Computed values

Calculations on the (11-1) surface of InNbO4 (P2/c) with DFT-r2SCAN yield a surface energy σ of 0.99 J/m^2. Calculations on tetragonal AgAlCd₂Se₄ (I-42m) with DFT-r2SCAN yield a theoretical electronic band gap of 1.30 eV. With r2SCAN+U+rVV10, we obtain for libethenite-type cobalt hydroxyphosphate a modulus of rigidity of 41 GPa and a modulus of elasticity of 107 GPa. With DFT-r2SCAN, we obtain for monoclinic CsO₈P₂Ta (C2/m) a net magnetic moment μ of 0.00 μB/atom. Calculations on monoclinic zinc tungstate (P2/c) with G₀W₀@r2SCAN yield a theoretical direct–fundamental quasiparticle gap difference (G₀W₀, electron–hole interaction neglected) of 0.00 eV. Calculations on a (112)-oriented D022 Pd₃Ta surface (I4/mmm) with DFT-r2SCAN yield a surface energy σ of 2.02 J/m^2. With r2SCAN+rVV10, we obtain for Ba4Ga2O7 (P21/c) an E_form of -2.72 eV atom⁻¹. With r2SCAN+U, we obtain for Gd3CuO6 (P-1) a modulus of rigidity of 59 GPa and a modulus of elasticity of 155 GPa. With DFT-r2SCAN, we obtain for ScAuSi (P-6m2) a K_0 of 125 GPa. Calculations on trigonal Mg₄Nb₂O₉ (P-3c1) (gap: G0W0) with G₀W₀@r2SCAN yield a theoretical minimum direct G0W0 band gap without excitonic effects of 6.09 eV. With r2SCAN+U, we obtain for monoclinic GeMgNa₂O₄ (P2/c) a net magnetic moment μ of 0.00 μB/atom. With DFT-r2SCAN, we obtain for rhombohedral CdGaSSb (R3m) an E_form of -0.51 eV atom⁻¹. With DFT-r2SCAN, we obtain for H-phase CSTi₂ an E_form of -1.43 eV atom⁻¹. With DFT-r2SCAN, we obtain for Ti4CuN2 (Cmcm) a modulus of rigidity of 122 GPa and a modulus of elasticity of 305 GPa. Calculations on orthorhombic Ga₄S₇Sn (Pmn2₁) with DD-r2SCANH with spin-orbit coupling yield a difference between the lowest direct and fundamental band gaps (E_dir − E_g) in DD-r2SCANH of 0.16 eV. With the RPA on formation and cohesion (on r2SCAN's orbitals), we obtain for trigonal CeLi₂N₂ (P-3m1) a formation energy E_f at the RPA level of -1.061 eV atom⁻¹.